Simulation summary

scission of surface-bound Al(CH₃)F₂ into surface-bound AlF₂ and CH₃ on W(110); harmonic transition-state theory on optB88-vdW//rev-vdW-DF2 (remark: the same calculation in rev-vdW-DF2 missed its lab check on barriers; no saddle, as the path falls straight to the products); log10(kf/s⁻¹) at 200 °C: 11.9; log10(kf/s⁻¹) at 300 °C: 12.0; log10(kf/s⁻¹) at 400 °C: 12.0; log10 kb (s⁻¹ per site, unit coverages) at 300 °C: 10.0; log10 of the fraction of gas-phase collisions with the surface that lead to reaction at 300 °C: 0.0
reaction Ru(EtCp)(dmpd)* + O* → Ru(cyclo[C(CHCH3)CHCHCHCH])(dmpd)* + OH* on Ru(0001), dmpd: 2,4-dimethylpentadienyl; harmonic transition-state theory on RPBE//rev-vdW-DF2 (remark: an adsorbed state has a lower form, perhaps behind a barrier; no saddle, and the path may rise further); log10 of the site-normalized forward rate constant in s⁻¹ at unit coverages, 200 °C: -1.2; log10 of the site-normalized forward rate constant in s⁻¹ at unit coverages, 300 °C: 1.2; log10 of the site-normalized forward rate constant in s⁻¹ at unit coverages, 400 °C: 2.9
splitting of chemisorbed AlFI₂ into adsorbed AlFI and an iodine adatom on Al-terminated Al₃Ta(110); harmonic transition-state theory on optB88-vdW//rev-vdW-DF2 (remark: the same calculation in rev-vdW-DF2 missed its lab check on barriers); log10(kf/s⁻¹) at 200 °C: 7.5; log10(kf/s⁻¹) at 300 °C: 8.3; log10(kf/s⁻¹) at 400 °C: 9.0; log10 kb (s⁻¹ per site, unit coverages) at 300 °C: 12.1; log10 of the fraction of gas-phase collisions with the surface that lead to reaction at 300 °C: 0.0
*CH₃CHO → *CH₃CO + *H over Ir(111); harmonic transition-state theory on RPBE//rev-vdW-DF2 (remark: the saddle is mainly another motion than the bond's breaking; the reactant is unbound in this method, so this means little); log10(kf/s⁻¹) at 200 °C: 12.6; log10(kf/s⁻¹) at 300 °C: 12.6; log10(kf/s⁻¹) at 400 °C: 12.6
reaction Mo((CH3)3CN)2(C2H5)Cl* + H* → Mo((CH3)3CN)2Cl* + C2H6* on Mo(110); harmonic transition-state theory on RPBE//rev-vdW-DF2 (remark: a bond is so stretched that an adsorbate may be little more than its pieces; the barrier may be far too high, as the path may not begin at the reactant's lowest pose); log10 of the site-normalized forward rate constant in s⁻¹ at unit coverages, 200 °C: -2.7; log10 of the site-normalized forward rate constant in s⁻¹ at unit coverages, 300 °C: 0.0; log10 of the site-normalized forward rate constant in s⁻¹ at unit coverages, 400 °C: 1.9
the reaction SiCl2OC(CH3)(CHC(CH3)(O))* → SiClOC(CH3)(CHC(CH3)(O))* + Cl* on Si-terminated IrSi(011) (axes b < a < c); harmonic transition-state theory on r2SCAN+rVV10//rev-vdW-DF2 (remark: the same calculation in rev-vdW-DF2 missed its lab check on barriers); log10(kf/s⁻¹) at 200 °C: 10.9; log10(kf/s⁻¹) at 300 °C: 11.3; log10(kf/s⁻¹) at 400 °C: 11.5; log10 kb (s⁻¹ per site, unit coverages) at 300 °C: 1.0
the reaction AlH2Cl* → AlHCl* + H* on Al-terminated θ-CuAl2(001); harmonic transition-state theory on r2SCAN+rVV10//rev-vdW-DF2 (remark: the same calculation in rev-vdW-DF2 missed its lab check on barriers); log10(kf/s⁻¹) at 200 °C: 6.9; log10(kf/s⁻¹) at 300 °C: 8.0; log10(kf/s⁻¹) at 400 °C: 8.7; log10 kb (s⁻¹ per site, unit coverages) at 300 °C: 10.5; log10 of the fraction of gas-phase collisions with the surface that lead to reaction at 300 °C: 0.0
reaction C6H6* → cyclo[CCHCHCHCHCH]* + H* on Ru/Si-terminated CsCl-type RuSi(110); harmonic transition-state theory on r2SCAN+rVV10//rev-vdW-DF2 (remark: the same calculation in rev-vdW-DF2 missed its lab check on barriers; the barrier may be too low, as DFT didn't follow the whole path); log10(kf/s⁻¹) at 200 °C: 2.6; log10(kf/s⁻¹) at 300 °C: 4.6; log10(kf/s⁻¹) at 400 °C: 6.0; log10 kb (s⁻¹ per site, unit coverages) at 300 °C: 5.7; log10 of the fraction of gas-phase collisions with the surface that lead to reaction at 300 °C: -5.3